Relaxed structures from a DFT study of Mg substituting for Co at the coincidence interface of Si-terminated CoSi2(111) with β-Si3N4(0001)

They can include metastable forms and reference structures, such as a clean host or a free molecule. Learned potentials proposed many of the starting structures, and made any amorphous part.

A periodic cell (Co19MgN32Si64), relaxed in r2SCAN with the first 26 atoms held:
116
Lattice="7.5171 0 0 -3.7586 6.51 0 3.7586 -2.17 27.2728" pbc="T T T"
Si 3.755 2.171 0.519
Si 0.167 2.176 0.615
Si -1.964 5.275 0.615
Si 1.785 5.571 0.615
Si 9.728 -1.459 23.218
Si 5.142 -1.187 23.218
Si 7.67 2.648 23.218
N -0.004 4.341 23.22
N 2.367 0.247 23.263
N 6.115 1.931 23.263
N 2.783 4.335 23.263
N 8.937 -1.884 24.659
N 5.17 -0.29 24.659
N 8.434 2.176 24.659
Si 2.268 1.125 24.775
Si 5.404 1.406 24.775
N 3.755 2.171 24.774
Si 3.593 3.982 24.775
Si 9.295 -1.256 26.278
Si 5.535 -0.913 26.278
Si 7.711 2.172 26.278
Si 3.755 2.171 26.638
Co 7.246 -2.151 27.038
Co 9.51 0.845 27.038
Co 5.784 1.308 27.038
Co -0.004 4.341 27.212
Si 3.702 0.012 2.11
Si 5.647 3.203 2.11
Si 1.913 3.291 2.112
Si 7.511 -0.002 2.2
Co 0.045 2.183 2.881
Co 3.755 2.17 2.864
Co -1.897 5.375 2.883
Co 1.838 5.458 2.884
Si 1.892 1.061 3.66
Si 5.646 1.11 3.659
Si -0.005 4.339 3.685
Si 3.726 4.337 3.66
Si -0.006 2.171 5.193
Si 3.752 2.165 5.171
Si -1.881 5.419 5.194
Si 1.869 5.419 5.194
Co 1.878 1.093 5.953
Co 5.62 1.08 5.951
Co -0.006 4.336 6.006
Co 3.759 4.325 5.952
Si 7.511 -0.002 6.707
Si 3.742 0 6.752
Si 5.636 3.239 6.752
Si 1.883 3.261 6.754
Si 5.614 1.037 8.23
Si 1.847 1.122 8.232
Si 3.803 4.341 8.233
Si -0.004 4.336 8.307
Co 7.513 -0.004 9.004
Co 3.674 0.012 9.095
Co 5.659 3.171 9.096
Co 1.931 3.313 9.096
Si 3.753 2.166 9.697
Si 0.078 2.156 9.813
Si -1.934 5.354 9.813
Si 1.843 5.496 9.812
Si 7.515 -0.002 11.243
Si 3.549 0.079 11.355
Si 5.673 3.035 11.354
Si 2.05 3.392 11.356
Co 5.467 -0.745 12.168
Co 0.376 2.145 12.17
Co 5.426 5.109 12.169
Si -0.001 4.339 12.484
Si 1.807 0.683 12.819
Si 6.019 1.225 12.819
Si 3.443 4.6 12.819
Mg 3.757 2.169 13.61
Si 0.129 2.552 14.369
N -0.003 4.34 14.415
Si -1.618 5.119 14.369
Si 1.479 5.35 14.369
N 2.433 0.328 14.497
N 6.011 1.947 14.497
N 2.822 4.238 14.497
N 5.201 -0.263 15.899
N 0.924 2.136 15.899
N 3.755 2.171 15.864
N 5.141 4.64 15.899
Si 2.334 1.178 15.966
Si 5.325 1.437 15.966
Si 3.606 3.898 15.966
Si 5.14 -1.163 17.378
N 2.373 0.237 17.404
N 6.121 1.941 17.404
Si 0.176 2.638 17.378
N -0.003 4.341 17.353
N 2.772 4.335 17.404
Si 5.95 5.037 17.378
N 5.161 -0.224 18.837
N 0.978 2.151 18.837
N 3.755 2.171 18.848
N 5.126 4.586 18.837
Si 2.378 1.151 18.875
Si 5.326 1.488 18.875
Si 3.561 3.873 18.875
Si 9.699 -1.488 20.309
Si 5.132 -1.147 20.309
N 2.361 0.224 20.327
N 6.138 1.937 20.327
Si 7.71 2.638 20.309
N -0.004 4.341 20.287
N 2.766 4.352 20.327
N 5.159 -0.228 21.766
Si 2.375 1.157 21.802
Si 5.323 1.482 21.802
N 0.975 2.154 21.766
N 3.755 2.171 21.792
Si 3.567 3.873 21.802
N 5.13 4.587 21.766

A periodic cell (Co19MgN32Si64), relaxed in r2SCAN with the first 26 atoms held:
116
Lattice="7.5171 0 0 -3.7586 6.51 0 3.7586 -2.17 27.2728" pbc="T T T"
Si 3.755 2.171 0.519
Si 0.167 2.176 0.615
Si -1.964 5.275 0.615
Si 1.785 5.571 0.615
Si 9.728 -1.459 23.218
Si 5.142 -1.187 23.218
Si 7.67 2.648 23.218
N -0.004 4.341 23.22
N 2.367 0.247 23.263
N 6.115 1.931 23.263
N 2.783 4.335 23.263
N 8.937 -1.884 24.659
N 5.17 -0.29 24.659
N 8.434 2.176 24.659
Si 2.268 1.125 24.775
Si 5.404 1.406 24.775
N 3.755 2.171 24.774
Si 3.593 3.982 24.775
Si 9.295 -1.256 26.278
Si 5.535 -0.913 26.278
Si 7.711 2.172 26.278
Si 3.755 2.171 26.638
Co 7.246 -2.151 27.038
Co 9.51 0.845 27.038
Co 5.784 1.308 27.038
Co -0.004 4.341 27.212
Si 3.698 -0.026 2.104
Si 5.645 3.16 2.099
Si 1.921 3.25 2.103
Si 7.512 -0.047 2.196
Co 0.054 2.129 2.864
Co 3.753 2.123 2.869
Co -1.903 5.333 2.871
Co 1.844 5.418 2.863
Si 5.649 1.064 3.64
Si -0.003 4.29 3.626
Si 3.727 4.289 3.647
Si 1.894 1.009 3.662
Si 0.001 2.077 5.173
Si 3.746 2.08 5.176
Si -1.891 5.333 5.174
Si 1.871 5.344 5.165
Co 5.628 0.996 5.923
Co -0.004 4.247 5.909
Co 3.745 4.248 5.936
Co 1.872 0.988 5.964
Si 3.754 -0.102 6.7
Si 7.502 -0.095 6.716
Si 1.87 3.161 6.719
Si 5.635 3.16 6.685
Si 5.619 0.946 8.2
Si -0.006 4.202 8.19
Si 3.774 4.206 8.22
Si 1.865 0.973 8.25
Co 3.737 -0.165 9.011
Co 7.489 -0.127 9.032
Co 5.675 3.106 8.983
Co 1.869 3.168 9.041
Si 3.769 2.037 9.702
Si 1.876 5.312 9.713
Si 0.016 2.024 9.797
Si -1.926 5.269 9.778
Si 3.67 -0.186 11.237
Si 5.646 3.009 11.238
Si 7.493 -0.168 11.296
Si 1.955 3.065 11.27
Co 3.805 1.95 11.981
Co 0.155 1.96 12.223
Co 5.455 5.134 12.167
Si -0.002 4.213 12.368
Si 2.103 0.884 12.814
Si 3.637 4.034 12.78
Si 5.502 1.192 13.088
Mg 7.585 0.03 14.143
N 0.109 4.456 14.291
Si 5.181 -0.892 14.445
Si 0.184 2.646 14.396
N 2.878 4.627 14.434
Si -1.568 5.067 14.353
N 2.19 0.277 14.57
N 6.156 1.942 14.647
N 0.979 2.263 15.927
N 3.72 2.256 15.891
Si 3.574 3.956 15.9
N 5.18 4.586 15.892
N 5.116 -0.138 16.011
Si 2.357 1.241 15.969
Si 5.278 1.579 16.045
Si 5.131 -1.099 17.428
N 2.334 0.276 17.402
Si 0.186 2.699 17.407
N -0.002 4.398 17.364
N 2.786 4.428 17.376
Si 5.94 5.07 17.377
N 6.134 2.002 17.467
N 5.124 4.614 18.837
N 5.152 -0.181 18.884
Si 2.373 1.181 18.88
Si 5.325 1.531 18.914
N 0.988 2.199 18.856
N 3.749 2.205 18.852
Si 3.555 3.911 18.854
Si 9.694 -1.467 20.31
Si 5.13 -1.128 20.329
N 2.355 0.244 20.327
Si 7.712 2.664 20.327
N -0.007 4.364 20.297
N 2.765 4.374 20.322
N 6.141 1.965 20.357
N 5.157 -0.217 21.782
Si 2.375 1.166 21.806
Si 5.318 1.492 21.813
N 0.981 2.167 21.773
N 3.753 2.18 21.794
Si 3.566 3.883 21.796
N 5.127 4.599 21.765

A slab (Co19MgN32Si64), relaxed in r2SCAN with the first 26 atoms held:
116
Lattice="7.5171 0 0 -3.7586 6.51 0 0 0 38.84" pbc="T T F"
Si 0.153 2.648 15.513
N -0.004 4.341 15.516
Si -1.548 5.051 15.513
Si 1.383 5.323 15.513
N 2.367 0.247 15.559
N 6.115 1.93 15.559
N 2.783 4.335 15.559
N 0.917 2.176 16.954
N -2.339 4.626 16.954
N 1.41 6.22 16.954
Si 2.268 1.125 17.071
Si 5.404 1.406 17.071
N 3.755 2.171 17.07
Si 3.593 3.981 17.071
Si 0.194 2.171 18.574
Si -1.982 5.254 18.574
Si 1.775 5.597 18.574
Si 3.755 2.171 18.934
Co 1.993 0.845 19.334
Co 5.784 1.308 19.334
Co 3.487 4.359 19.334
Co -0.004 4.341 19.508
Si 7.513 0.001 20.088
Si 3.926 0.006 20.184
Si 1.795 3.105 20.184
Si 5.544 3.401 20.184
Mg 3.764 2.281 6.106
N -0.054 4.33 6.45
Si -1.792 5.29 6.398
N 2.555 0.425 6.651
N 5.918 1.936 6.715
N 2.729 4.147 6.768
Si -0.182 2.727 6.958
Si 1.373 5.021 7.009
N -2.397 4.722 8.149
Si 2.326 1.156 8.155
Si 5.295 1.422 8.231
N 0.864 2.138 8.196
N 3.741 2.208 8.223
Si 3.605 3.959 8.24
N 1.381 6.212 8.237
N -0.031 4.325 9.636
Si -1.602 5.072 9.623
N 2.355 0.268 9.665
N 6.108 1.89 9.697
Si 0.148 2.615 9.714
N 2.765 4.362 9.719
Si 1.357 5.334 9.743
Si 2.377 1.155 11.146
N 0.972 2.151 11.148
N -2.387 4.597 11.12
Si 5.305 1.49 11.176
N 3.746 2.183 11.164
Si 3.565 3.886 11.169
N 1.362 6.289 11.169
N 2.359 0.229 12.612
N 6.133 1.934 12.625
Si 0.186 2.635 12.615
N -0.008 4.337 12.592
N 2.767 4.362 12.629
Si -1.58 5.028 12.592
Si 1.366 5.359 12.627
Si 2.375 1.155 14.089
Si 5.318 1.485 14.098
N 0.974 2.151 14.067
N 3.752 2.173 14.097
Si 3.57 3.876 14.095
N -2.385 4.59 14.06
N 1.394 6.285 14.074
Si 1.888 1.034 21.675
Si 5.674 1.134 21.673
Si 3.699 4.362 21.674
Si -0.005 4.347 21.767
Co 3.808 0.018 22.449
Co 7.51 0.004 22.437
Co 1.86 3.205 22.446
Co 5.596 3.301 22.449
Si -0.037 2.17 23.221
Si 3.755 2.174 23.242
Si 1.892 5.399 23.221
Si -1.87 5.457 23.222
Si 7.511 0.009 24.749
Si 3.762 0.013 24.761
Si 1.872 3.252 24.76
Si 5.622 3.27 24.761
Co -0.014 2.176 25.507
Co -1.885 5.445 25.508
Co 1.881 5.428 25.506
Co 3.752 2.179 25.555
Si 1.865 1.096 26.303
Si 5.636 1.087 26.302
Si -0.006 4.35 26.28
Si 3.756 4.357 26.302
Si -0.009 2.186 27.796
Si -1.882 5.441 27.796
Si 1.872 5.437 27.795
Si 3.752 2.184 27.858
Co 1.85 1.087 28.623
Co 5.65 1.083 28.623
Co -0.007 4.352 28.567
Co 3.755 4.375 28.622
Si 3.75 0.008 29.352
Si 7.51 0.009 29.358
Si 1.873 3.265 29.353
Si 5.632 3.262 29.354
Si -0.006 4.353 30.846
Si 1.852 1.088 30.905
Si 5.653 1.086 30.905
Si 3.753 4.384 30.908
Co 3.751 0.032 31.656
Co 1.889 3.26 31.657
Co 5.617 3.258 31.657
Si 3.753 2.183 32.268
Si -0.006 2.299 32.297
Si -1.788 5.379 32.293
Si 1.775 5.381 32.293

A slab (Co19MgN32Si64), relaxed in r2SCAN with the first 26 atoms held:
116
Lattice="7.5171 0 0 -3.7586 6.51 0 0 0 38.84" pbc="T T F"
Si 0.153 2.648 15.513
N -0.004 4.341 15.516
Si -1.548 5.051 15.513
Si 1.383 5.323 15.513
N 2.367 0.247 15.559
N 6.115 1.93 15.559
N 2.783 4.335 15.559
N 0.917 2.176 16.954
N -2.339 4.626 16.954
N 1.41 6.22 16.954
Si 2.268 1.125 17.071
Si 5.404 1.406 17.071
N 3.755 2.171 17.07
Si 3.593 3.981 17.071
Si 0.194 2.171 18.574
Si -1.982 5.254 18.574
Si 1.775 5.597 18.574
Si 3.755 2.171 18.934
Co 1.993 0.845 19.334
Co 5.784 1.308 19.334
Co 3.487 4.359 19.334
Co -0.004 4.341 19.508
Si 7.513 0.001 20.088
Si 3.926 0.006 20.184
Si 1.795 3.105 20.184
Si 5.544 3.401 20.184
N -0.004 4.341 6.497
N 2.316 0.265 6.725
N 6.125 1.878 6.725
N 2.823 4.37 6.725
Si -0.029 2.67 6.978
Si -1.438 5.198 6.978
Si 1.456 5.154 6.978
Si 2.369 1.163 8.145
Si 5.32 1.474 8.145
Si 3.575 3.875 8.145
N 3.755 2.171 8.187
N 1.012 2.252 8.244
N -2.321 4.505 8.245
N 1.297 6.265 8.244
N 2.315 0.241 9.673
N 6.146 1.888 9.673
Si 0.178 2.627 9.724
N -0.004 4.341 9.679
N 2.804 4.382 9.673
Si -1.579 5.04 9.724
Si 1.389 5.355 9.724
Si 2.382 1.146 11.144
Si 5.329 1.494 11.144
N 3.755 2.171 11.149
Si 3.554 3.872 11.144
N 0.991 2.161 11.165
N -2.389 4.569 11.165
N 1.386 6.292 11.165
N 2.36 0.224 12.619
N 6.138 1.936 12.619
Si 0.191 2.638 12.618
N -0.004 4.341 12.609
N 2.766 4.352 12.619
Si -1.576 5.023 12.618
Si 1.374 5.361 12.618
Si 2.376 1.156 14.087
Si 5.322 1.484 14.087
N 0.976 2.151 14.074
N 3.755 2.171 14.099
Si 3.566 3.872 14.087
N -2.39 4.587 14.074
N 1.403 6.284 14.074
Si 1.888 1.033 21.678
Si 5.672 1.132 21.676
Si 3.699 4.359 21.677
Si -0.005 4.345 21.767
Co 3.807 0.016 22.447
Co 7.51 0.002 22.439
Co 1.859 3.204 22.445
Co 5.595 3.299 22.447
Si -0.038 2.169 23.22
Si 3.754 2.172 23.24
Si 1.891 5.397 23.221
Si -1.87 5.454 23.222
Si 3.762 0.008 24.758
Si 7.509 0.005 24.753
Si 1.871 3.249 24.757
Si 5.622 3.267 24.758
Co -0.016 2.175 25.507
Co -1.883 5.44 25.509
Co 1.877 5.423 25.508
Co 3.751 2.175 25.554
Si 1.864 1.092 26.305
Si 5.636 1.083 26.304
Si -0.007 4.345 26.291
Si 3.755 4.352 26.305
Si -0.01 2.182 27.792
Si -1.882 5.436 27.792
Si 1.871 5.431 27.791
Si 3.751 2.179 27.855
Co 1.848 1.082 28.623
Co 5.651 1.077 28.622
Co -0.008 4.347 28.599
Co 3.754 4.372 28.624
Si 3.749 0.014 29.341
Si 7.51 0.005 29.344
Si 1.881 3.256 29.342
Si 5.622 3.252 29.342
Si 1.843 1.073 30.906
Si 5.662 1.071 30.907
Si -0.007 4.345 30.867
Si 3.753 4.382 30.909
Co 3.75 0.015 31.631
Co 1.882 3.255 31.632
Co 5.623 3.253 31.632
Si 3.752 2.175 32.182
Si -0.006 2.321 32.342
Si -1.766 5.359 32.335
Si 1.751 5.361 32.335
Mg 7.51 0.006 33.509

A slab (Co19MgN32Si64), relaxed in r2SCAN with the first 26 atoms held:
116
Lattice="7.5171 0 0 -3.7586 6.51 0 0 0 38.84" pbc="T T F"
Si 0.153 2.648 15.513
N -0.004 4.341 15.516
Si -1.548 5.051 15.513
Si 1.383 5.323 15.513
N 2.367 0.247 15.559
N 6.115 1.93 15.559
N 2.783 4.335 15.559
N 0.917 2.176 16.954
N -2.339 4.626 16.954
N 1.41 6.22 16.954
Si 2.268 1.125 17.071
Si 5.404 1.406 17.071
N 3.755 2.171 17.07
Si 3.593 3.981 17.071
Si 0.194 2.171 18.574
Si -1.982 5.254 18.574
Si 1.775 5.597 18.574
Si 3.755 2.171 18.934
Co 1.993 0.845 19.334
Co 5.784 1.308 19.334
Co 3.487 4.359 19.334
Co -0.004 4.341 19.508
Si 7.513 0.001 20.088
Si 3.926 0.006 20.184
Si 1.795 3.105 20.184
Si 5.544 3.401 20.184
Mg 4.31 3.017 5.973
N -0.03 4.305 6.473
Si -1.771 5.128 6.521
N 2.372 0.247 6.668
N 6.02 1.91 6.709
N 2.746 4.253 6.794
Si -0.077 2.685 6.957
Si 1.363 5.072 7.017
Si 2.342 1.105 8.082
N 3.735 2.188 8.098
Si 5.295 1.435 8.189
N 0.931 2.157 8.217
N -2.404 4.59 8.214
Si 3.548 3.92 8.282
N 1.338 6.233 8.256
N 2.356 0.25 9.647
Si -1.604 5.05 9.645
N 6.112 1.884 9.676
Si 0.158 2.606 9.709
N -0.033 4.316 9.654
N 2.738 4.354 9.743
Si 1.336 5.342 9.752
Si 2.376 1.141 11.124
N 3.745 2.178 11.142
N -2.396 4.592 11.139
Si 5.31 1.491 11.158
N 0.97 2.138 11.15
Si 3.558 3.879 11.181
N 1.363 6.291 11.178
N 2.363 0.227 12.609
N 6.13 1.935 12.619
Si 0.186 2.63 12.611
N -0.008 4.333 12.599
N 2.761 4.355 12.639
Si -1.58 5.027 12.598
Si 1.364 5.358 12.63
Si 2.374 1.154 14.082
Si 5.319 1.485 14.092
N 0.971 2.147 14.069
N 3.752 2.172 14.098
Si 3.571 3.873 14.097
N -2.386 4.59 14.067
N 1.396 6.285 14.078
Si 1.888 1.035 21.675
Si 5.674 1.135 21.673
Si 3.7 4.363 21.674
Si -0.004 4.348 21.767
Co 3.808 0.019 22.449
Co 7.511 0.005 22.438
Co 1.86 3.207 22.446
Co 5.596 3.302 22.448
Si -0.037 2.171 23.221
Si 3.755 2.175 23.241
Si 1.893 5.4 23.221
Si -1.87 5.458 23.222
Si -0.006 0.011 24.749
Si 3.763 0.015 24.761
Si 1.873 3.254 24.759
Si 5.623 3.272 24.761
Co -0.014 2.178 25.507
Co -1.885 5.447 25.508
Co 1.881 5.43 25.506
Co 3.752 2.181 25.555
Si 1.866 1.098 26.303
Si 5.637 1.089 26.302
Si -0.005 4.353 26.28
Si 3.757 4.359 26.302
Si -0.009 2.189 27.797
Si -1.882 5.444 27.796
Si 1.873 5.44 27.795
Si 3.752 2.187 27.858
Co 1.851 1.09 28.624
Co 5.651 1.085 28.623
Co -0.006 4.354 28.567
Co 3.756 4.377 28.622
Si -0.006 0.011 29.358
Si 3.751 0.011 29.352
Si -1.884 3.265 29.354
Si 1.873 3.268 29.353
Si -0.005 4.357 30.846
Si 1.853 1.091 30.905
Si 5.654 1.089 30.905
Si 3.754 4.388 30.908
Co 3.752 0.035 31.656
Co 1.89 3.263 31.657
Co 5.618 3.262 31.657
Si 3.753 2.186 32.268
Si -0.005 2.302 32.297
Si -1.788 5.383 32.292
Si 1.776 5.385 32.293
